Simulation summary

With r²SCAN+rVV10, we obtain for Mo2SnSe6 (Cm, No. 8) a lattice constant a of 13.02 angstrom, a b-axis lattice constant of 3.423 angstrom and a cell parameter along the c axis of 10.35 angstrom.
With HISS, we obtain for the point defect Br(S) (site 1 of 3) in wurtzite-stannite Cu2ZnSnS4 (on 1 of 16 sublattice sites) (remark: doubtful) a calculated largest energy gap near the Fermi level of 0.823 eV.
Calculations on W2STe3 (Pm, No. 6) with r²SCAN+rVV10 yield a mean density of states in a window of roughly ±0.4 eV centred on E_F of 0.216 states/eV per atom.
Calculations on the point defect Ge(Al) in D03 Cu3Al (on 1 of 8 sublattice sites) with PBEsol yield a mean density of states in a window of roughly ±0.4 eV centred on E_F of 0.274 states/eV per atom.
With DSH, we obtain for a neutral Zn vacancy (site 1 of 2) in MgZn6O7 (R3) (28-atom cell) a calculated E_gap (HOMO-LUMO) of 1.691 eV, a net spin magnetic moment per cell of 2 Bohr magnetons and a maximum site-projected spin moment of 0.799 Bohr magnetons.
With r2SCAN, we obtain for SrCu3 (P63/mmc, No. 194) a heat of formation of -0.07 eV/atom.
With r2SCAN, we obtain for the point defect N(O) (site 3 of 3) in KBa3Nb4O12 (P4/mmm, No. 123) (on 1 of 24 sublattice sites) a mean density of states in a window of roughly ±0.4 eV centred on E_F of 0.211 states/eV per atom.
Calculations on the point defect Sb(Se) in 2H-NbSe2 (P63/mmc, No. 194) (on 1 of 36 sublattice sites) with rVV10 (remark: doubtful: the cells may differ in a second way, such as a distortion that only some of them made, so their differences needn't come from the stated change) yield a mean density of states in a window of roughly ±0.4 eV centred on E_F of 0.748 states/eV per atom.
Calculations on Nb3TiC2Ge2 (P3m1, No. 156) with PBEsol yield a mean density of states in a window of roughly ±0.4 eV centred on E_F of 0.466 states/eV per atom.
Calculations on the point defect Cd(In) in Ni3In (P63/mmc, No. 194) (on 1 of 6 sublattice sites) with r²SCAN+rVV10 yield a mean density of states in a window of roughly ±0.4 eV centred on E_F of 0.833 states/eV per atom, a spin polarization near E_F of -46.91 % and a maximum site-projected spin moment of 0.355 Bohr magnetons.
Calculations on LaIr2SnSb (P4/nmm) with TM yield a mean density of states in a window of roughly ±0.2 eV centred on E_F of 0.604 states/eV per atom.
With r2SCAN, we obtain for a (100)-oriented surface of Ca2Ni2GaC (Immm, No. 71) (4.0 Å slab) a work function φ of 3.41 eV.